At the transition-state theory on rev-vdW-DF2//r2SCAN+rVV10 level, Ge2H6 adsorbed on 2×1-reconstructed Ge(100) with both atoms of each dimer terminated by one H apiece (10 Pa gas pressure, 1.28 nm² cell) (remark: not checked against measurements) shows a base-10 logarithm of the equilibrium fractional coverage of the intact adsorbate at 250 °C, without reactions of -9.3.
At the transition-state theory on rev-vdW-DF2//r2SCAN+rVV10 level, bis(2,4-dimethylpentadienyl)ruthenium adsorbed on clean (001) surface of C54-TiSi2 (10 Pa gas pressure, 1.57 nm² cell) (remark: not checked against measurements; crowded by its periodic images; includes a rearrangement of the surface; the adsorbed molecule has a nearly broken bond; the slab has a lower form) shows a base-10 logarithm of the equilibrium fractional coverage of the intact adsorbate at 250 °C, without reactions of 0.0.
At the transition-state theory on r2SCAN+rVV10 level, (1,3-cyclohexadiene)(p-cymene)ruthenium adsorbed on a full inhibitor layer of acetylacetone (enol) (bound by Hacac + NH2* → C5H7O2* + NH3; 3.4 per nm²) on amorphous Si3N4 with 4.3 NH2 and 4.3 NH per nm² (1.16 nm² cell, gas at 10 Pa) (remark: not checked against measurements; one patch of a glass that a learned potential made; the slab has a lower form; with estimated vibrations) shows a base-10 logarithm of the equilibrium fractional coverage of the intact adsorbate at 250 °C, without reactions of -8.0.
According to transition-state theory on rev-vdW-DF2//r2SCAN+rVV10, tricarbonyl(2,3-dimethylbutadiene)ruthenium adsorbed on a full inhibitor layer of ethanol (bound by EtOH → C2H5O* + ½ H2; 5.7 per nm²) on clean Ru(0001) surface (10 Pa gas pressure, 1.57 nm² cell) (remark: not checked against measurements; with estimated vibrations) has a base-10 logarithm of the equilibrium fractional coverage of the intact adsorbate at 250 °C, without reactions of -11.8.
At the transition-state theory on optB88-vdW//r2SCAN+rVV10 level, tetrakis(tert-butoxo)hafnium adsorbed on a full inhibitor layer of 3-hexyne (bound by hexyne → C6H9* + ½ H2; 3.4 per nm²), less one molecule per cell, on bare W(110) (1.48 nm² cell, gas at 10 Pa) (remark: not checked against measurements; its electronic state is in doubt; with estimated vibrations) shows a base-10 logarithm of the equilibrium fractional coverage of the intact adsorbate at 250 °C, without reactions of -4.7.
According to transition-state theory on r2SCAN+rVV10, tetrakis(tert-butoxo)hafnium adsorbed on a full inhibitor layer of butylphosphonic acid (bound by BuPO3H2 → PC4H10O3* + ½ H2; 5.4 per nm²), less one molecule per cell, on bare Cu(111) (1.48 nm² cell, gas at 10 Pa) (remark: not checked against measurements; the reference layer relaxed to a lower form; with estimated vibrations) has a base-10 logarithm of the equilibrium fractional coverage of the intact adsorbate at 250 °C, without reactions of -10.4.
At the transition-state theory on optB88-vdW//r2SCAN+rVV10 level, tricarbonyl(trimethylenemethane)ruthenium adsorbed on a full inhibitor layer of benzenethiol (bound by PhSH → C6H5S* + ½ H2; 2.8 per nm²), less one molecule per cell, on pristine (100) surface of TiN (10 Pa gas pressure, 1.78 nm² cell) (remark: not checked against measurements; its electronic state is in doubt; with estimated vibrations) shows a base-10 logarithm of the equilibrium fractional coverage of the intact adsorbate at 250 °C, without reactions of -4.0.
According to transition-state theory on ωB97M-V//r2SCAN+rVV10, tricarbonyl(trimethylenemethane)ruthenium adsorbed on a full inhibitor layer of butylphosphonic acid (bound by BuPO3H2 + OH* → PC4H10O3* + H2O; 5.4 per nm²), less one molecule per cell, on OH-terminated amorphous Al2O3 (7.2 OH nm⁻²) (10 Pa gas pressure, 1.11 nm² cell) (remark: not checked against measurements; one patch of a glass that a learned potential made; the reference layer relaxed to a lower form; the slab has a lower form; with estimated vibrations) has a base-10 logarithm of the equilibrium fractional coverage of the intact adsorbate at 250 °C, without reactions of -8.2.
At the transition-state theory on ωB97M-V//r2SCAN+rVV10 level, (cyclopentadienyl)tris(dimethylamido)hafnium adsorbed on a full inhibitor layer of isopropanol (bound by iPrOH + OH* → C3H7O* + H2O; 5.0 per nm²), less one molecule per cell, on OH-terminated amorphous HfO2 (6.7 OH nm⁻²) (10 Pa gas pressure, 1.19 nm² cell) (remark: not checked against measurements; one patch of a glass that a learned potential made; with estimated vibrations) shows a base-10 logarithm of the equilibrium fractional coverage of the intact adsorbate at 250 °C, without reactions of -8.3.
According to transition-state theory on r2SCAN+rVV10, butanoic acid adsorbed on OH-terminated amorphous SiO2 (4.1 OH nm⁻²) (10 Pa gas pressure, 1.45 nm² cell) (remark: not checked against measurements; one patch of a glass that a learned potential made; the slab has a lower form) has a base-10 logarithm of the equilibrium fractional coverage of the intact adsorbate at 250 °C, without reactions of -2.4.
According to transition-state theory on rev-vdW-DF2//r2SCAN+rVV10, methylsilane adsorbed on Cl/Si0.5Ge0.5(100)-(2×1) (two Cl per dimer, one on each atom) (10 Pa gas pressure, 1.22 nm² cell) (remark: not checked against measurements; one random arrangement of the alloy) has a base-10 logarithm of the equilibrium fractional coverage of the intact adsorbate at 250 °C, without reactions of -9.2.
According to transition-state theory on r2SCAN+rVV10, SiCl4 adsorbed on 2×1-reconstructed Si(100) with both atoms of each dimer terminated by one H apiece (10 Pa gas pressure, 1.18 nm² cell) (remark: not checked against measurements) has a base-10 logarithm of the equilibrium fractional coverage of the intact adsorbate at 250 °C, without reactions of -9.6.
According to transition-state theory on rev-vdW-DF2//r2SCAN+rVV10, MoCl5 adsorbed on a full inhibitor layer of 2,2,6,6-tetramethyl-3,5-heptanedione (enol) (bound by Hthd → C11H19O2* + ½ H2; 1.3 per nm²) on clean Mo(110) surface (10 Pa gas pressure, 1.54 nm² cell) (remark: not checked against measurements; its electronic state is in doubt; with estimated vibrations) has a base-10 logarithm of the equilibrium fractional coverage of the intact adsorbate at 400 °C, without reactions of 0.0.
At the transition-state theory on optB88-vdW//r2SCAN+rVV10 level, MoO2Cl2 adsorbed on a full inhibitor layer of ethanol (bound by EtOH + OH* → C2H5O* + H2O; 4.1 per nm²), less one molecule per cell, on OH-terminated amorphous TiO2 (4.1 OH nm⁻²) (10 Pa gas pressure, 1.46 nm² cell) (remark: not checked against measurements; one patch of a glass that a learned potential made; with estimated vibrations) shows a base-10 logarithm of the equilibrium fractional coverage of the intact adsorbate at 400 °C, without reactions of -3.4.
At the transition-state theory on rev-vdW-DF2//r2SCAN+rVV10 level, tetraisopropoxohafnium adsorbed on OH-covered Cu2O(100) (5.6 bridging OH per nm²), a model for native Cu oxide (10 Pa gas pressure, 1.43 nm² cell) (remark: not checked against measurements; crowded by its periodic images; includes a rearrangement of the surface) shows a base-10 logarithm of the equilibrium fractional coverage of the intact adsorbate at 250 °C, without reactions of -6.3.
According to transition-state theory on rev-vdW-DF2//r2SCAN+rVV10, HfCl4 adsorbed on a full inhibitor layer of acetylacetone (enol) (bound by Hacac + OH* → C5H7O2* + H2O; 3.0 per nm²) on m-ZrO2(-111) hydroxylated with 4.5 bridging OH nm⁻² (10 Pa gas pressure, 1.33 nm² cell) (remark: not checked against measurements; the adsorbed precursor has a lower state, perhaps behind a barrier; with estimated vibrations) has a base-10 logarithm of the equilibrium fractional coverage of the intact adsorbate at 250 °C, without reactions of -10.4.